tetragonal KHF<sub>2</sub> (space group I4/mcm) was studied in GGA-PBEsol, where its calculated band gap equals 7.5 eV.